Calculated properties

gaseous InBr3(CO), name: tribromo(carbonyl)indium | binary-encounter-Bethe (BEB) theory on G0W0 levels//ωB97X-D3(BJ) (remark: this method missed its lab check) | maximum total electron ionization cross section σ_max 19.1 Å²